Computed values

compound	space group	case	method	remark	result
Te4O9	R-3	As substituting for Te (6-fold site), 1 in 8	CAM-B3LYP	doubtful	M_tot per cell 0.250 Bohr magnetons; largest single-site spin moment (m_max) 0.021 Bohr magnetons
NaHClBr	Cm, No. 8	Te incorporated on the Br sublattice (Te(Br)), substituted fraction x = 1/9	vdW-DF-cx	-	M_tot per cell 1 Bohr magnetons; largest single-site spin moment (m_max) 0.700 Bohr magnetons
Pd2OCl2	I41/amd, No. 141	N incorporated on the O sublattice (N(O)), N doping level: 12.5%	PBEsol	doubtful: the moment doesn't fit the electron count, so bands are partly filled on this k-mesh	M_tot per cell 0.816 Bohr magnetons; largest single-site spin moment (m_max) 0.073 Bohr magnetons
Ag2MgGeS4	Pmn21, No. 31	Sb incorporated on the Ge sublattice (Sb(Ge)), substituted fraction x = 1/4	OFR2	-	M_tot per cell 1 Bohr magnetons; largest single-site spin moment (m_max) 0.151 Bohr magnetons
TiFe2O5	C2/c, No. 15	Ta incorporated on the Ti sublattice (Ta(Ti)), substituted fraction x = 1/4	r2SCAN+rVV10	-	M_tot per cell 0.962 Bohr magnetons; largest single-site spin moment (m_max) 3.872 Bohr magnetons
TiHfGe2O8	Cm, No. 8	neutral Ge vacancy (V(Ge)) (site 1 of 2), 36 atoms/cell	r2SCAN+rVV10	-	M_tot per cell 4 Bohr magnetons; largest single-site spin moment (m_max) 1.310 Bohr magnetons
scheelite-type SrMoO4	I41/a	Ag substituting for Mo, 1 in 4	PBEsol	-	M_tot per cell 3 Bohr magnetons; largest single-site spin moment (m_max) 0.482 Bohr magnetons
La2FeAlO6	I4/m	neutral Fe vacancy, 40-atom cell	PBEsol	not the ground state	M_tot per cell 6 Bohr magnetons; largest single-site spin moment (m_max) 1.621 Bohr magnetons
Cr2MgTe4	I41/amd, No. 141	Co incorporated on the Cr sublattice (Co(Cr)), substituted fraction x = 1/8	PBEsol+SOC	doubtful: the moment doesn't fit the electron count, so bands are partly filled on this k-mesh	M_tot per cell 21.22 Bohr magnetons; largest single-site spin moment (m_max) 3.078 Bohr magnetons; maximum absolute m_orb over all atomic sites 0.026 Bohr magnetons
Zn4S3Te	Amm2	Sb substituting for Te, 1 in 4	r2SCAN+D3(BJ)-ATM	-	M_tot per cell 0.926 Bohr magnetons; largest single-site spin moment (m_max) 0.206 Bohr magnetons
CdLiRbS2	I-4m2, No. 119	neutral Li antisite on the Cd site (Li(Cd)), 25 atoms/cell	PBEsol	doubtful: the moment doesn't fit the electron count, so bands are partly filled on this k-mesh	M_tot per cell 0.503 Bohr magnetons; largest single-site spin moment (m_max) 0.048 Bohr magnetons
MnLiO2	Fddd, No. 70	neutral Li antisite on the Mn site (Li(Mn)), 32 atoms/cell	PBEsol+SOC	-	M_tot per cell 3.999 Bohr magnetons; largest single-site spin moment (m_max) 3.468 Bohr magnetons; maximum absolute m_orb over all atomic sites 0.014 Bohr magnetons